* RbKMoSe4 (P21/m): r2SCAN+rVV10 shifted to the HSE06 gap refractive index at 589 nm (at 37° from c) 3.29, refractive index at 589 nm (at 17° from a) 3.51, refractive index at 589 nm (along b) 3.86
* ZnPd3Sr3 (No. 63): DFT (r2SCAN) states at the Fermi level per eV per atom of its element (Sr 4d) 0.45, states at the Fermi level per eV per atom of its element (Pd 4d) 0.14, states at the Fermi level per eV per atom of its element (Zn 3d) 0.008
* Li3CuO2F2 (Cmmm): DFT (r2SCAN) electron mass (along c) 1.8 m_e, electron mass (along a) 2.2 m_e
* TlHg6Se4Br5 (I4/m): r2SCAN+rVV10 elastic constant (C11) 41.3 GPa, elastic constant (C12) 21.0 GPa, elastic constant (C13) 18.4 GPa, elastic constant (C33) 34.5 GPa, elastic constant (C44) 5.7 GPa, elastic constant (C66) 10.2 GPa
* CaY2Cu (P4/mmm): DFT (r2SCAN) electrons per atom (filled shells, Y 4d) 2.2, band centre from the Fermi level (filled shells, Y 4d) -1.47 eV, electrons per atom (filled shells, Cu 3d) 9.7, band centre from the Fermi level (filled shells, Cu 3d) -3.27 eV
* Nb3MnO8 (No. 8): r2SCAN+U magnetisation 0.070 T
* Rh4LaBa2Sb3 (No. 115): DFT (r2SCAN) field gradient Vzz (Ba) -6.82 ×10²¹ V/m², field gradient's asymmetry (Ba) 0.55, quadrupole coupling size (Ba) 38.9 MHz, highest NQR line (Ba) 20.4 MHz, field gradient Vzz (La) 24.4 ×10²¹ V/m², field gradient's asymmetry (La) 0.00
* Ti3Na2Cl8 (No. 12): r2SCAN+U gap slope with pressure -86.6 meV/GPa, theoretical gap slope with log volume 2.14 eV, theoretical least direct gap slope with log volume 1.89 eV, log moment slope with log volume 0.09, hydrostatic bulk modulus 24.7 GPa